B3Ba4N6Na (space group Im-3m, cubic), substitutional P on the N site, substitution level 1/12 by r²SCAN+D4 → energy of substitution 1.6 eV
Zr5Pb3P (space group P63/mcm), O substituting for P, 1 in 4 by r2SCAN → energy of substitution -1.5 eV